Calculated properties

* YCo2Si2 (I4/mmm, No. 139), at 5 GPa: PET-MAD-S 1.6 (machine-learned potential) volume per atom 13.9 Å^3/atom
* PbCd2ZnSe4 (P1, No. 1): PET-OMat-S (machine-learned potential) Voigt–Reuss–Hill shear modulus 12.41 GPa, aggregate Young's modulus Y (VRH) 33.02 GPa, highest Gamma-point phonon wavenumber of the calculated cell 204.4 cm⁻¹, relative energy taking the Pm atomic ordering with 62% unlike-species pairs as zero -1.337 meV atom⁻¹, polycrystalline Poisson's ratio ν (Hill average) 0.330, polycrystalline longitudinal sound velocity 2.844 km/s
* TiPtAl2 (P4/mmm): DFT (r2SCAN) near-Fermi-level density of states (DOS, window half-width ≈ 0.2 eV) 0.337 states/eV per atom, mean Fermi velocity ⟨vF⟩ 4.414 10⁵ m/s, Voigt–Reuss–Hill shear modulus 66.56 GPa, aggregate Young's modulus Y (VRH) 174.3 GPa, C11 215.6 GPa, C12 107.9 GPa
* ScFeC2 (Amm2): SOGGA11 volume per atom 10.9 Å^3/atom